Computed values

formula, space group, functional, remark, result
InTi15O32, Amm2, r2SCAN+U, the magnetic order is undecided, maximum local moment m_max 0.63 μB; magnetization 0.02 T; energy by which FM order is favored over the best competing order 0.0 meV per magnetic atom
MgCdSiS4, I-4, r2SCAN+rVV10, -, net magnetic moment μ 0.00 μB per atom
Be11PtSe12, Pmna, r2SCANh, -, net magnetic moment μ 0.00 μB per atom
(0001) SrAl3 surface, P63/mmc, r2SCAN, -, surface energy 0.67 J/m^2
BaMgBeAl2N4, I4/m, r2SCAN, -, volumetric mass density 4.40 g/cm³; signed distance to the hull of all other phases (positive above) 88 meV/atom; E_coh 4.96 eV per atom
Pb2CdZnBr8, I-4, r2SCAN+rVV10, -, compression modulus 36 GPa
(10-12) ZrV17B36 surface, P6/mmm, r2SCAN, -, surface energy 2.94 J/m^2
Ni8IrAl8Si2, R3m, r2SCAN, -, ΔHf -0.64 eV per atom